[HSE06 hybrid DFT] vacant O site near the boundary between Al2SiO5 and GaN(0001), GaN(0001) Ga-face/amorphous Al2SiO5, interface 1, 3.0 Å into the Al2SiO5, site with 1 Al + 1 Si nearest neighbours (remark: one site in one model; includes a wider rearrangement of the stack; not converged with the cell's size; a lower structure may be missing; this method missed its lab check): E_t − E_v (+2/0), GaN = 2.27 eV, distance below the GaN CBM of the Fermi level at which charge states +2 and 0 have equal formation energy = 0.94 eV, thermodynamic transition level ε(+2/0) relative to the valence band maximum of amorphous Al2SiO5 = 3.09 eV, energy from the +2/0 transition level up to the amorphous Al2SiO5 CBM = 2.62 eV
[TASK] N vacancy with added H and F near the interface of Al2O3 on GaN(0001), Al2O3/GaN interface 1, gallium-polar (0001) orientation of the GaN, 1.5 Å into the GaN (remark: one site in one model; the same calculation in HSE06 missed its lab check): E_t − E_v (+1/-1), GaN = 2.39 eV
[r2SCAN meta-GGA] Ga-site vacancy close to the HfO2/GaN(0001) interface, 6.1 Å into GaN from interface 1, Ga-face GaN (0001) / HfO2, 4-fold N coordination (remark: one site in one model; a metastable level in HSE06; the defect moves or rebonds away from this site; a broken-symmetry spin state; the same calculation in HSE06 missed its lab check): E_t − E_v (+2/+1), GaN = 0.26 eV
[HSE06 hybrid DFT] interstitial H near the SiO2/GaN(1-100) interface, distance to interface 2 = 2.9 Å, in a-SiO2, CN(O) = 1 at q = +1, CN(Ga) = 2 at q = -1 (remark: one site in one model; a metastable level; its depth differs with its charge; this method missed its lab check): E_t − E_v (0/-1), GaN = 2.39 eV, distance below the GaN CBM of the Fermi level at which charge states 0 and -1 have equal formation energy = 0.82 eV, thermodynamic transition level ε(0/-1) relative to the valence band maximum of amorphous SiO2 = 3.57 eV, energy from the 0/-1 transition level up to the amorphous SiO2 CBM = 3.90 eV
[r2SCAN meta-GGA] O on N's site with added H near the interface of Si3N4 on the polar faces of GaN, 1.4 Å into the GaN from interface 1, the Ga face, (0001), of GaN against Si3N4 (remark: one site in one model; one charge is only metastable; includes a wider rearrangement of the stack; its depth differs with its charge; the same calculation in HSE06 missed its lab check): E_t − E_v (+2/+1), GaN = 3.99 eV